## tetragonal Sr₃SiO₅(100) deposited on cubic Tl₂PtCl₆(100)
r2SCAN+rVV10 with HSE06 band edges results
valence-band edge of the film above that of the substrate: 1.47 eV
conduction-band edge of the film above that of the substrate: 4.52 eV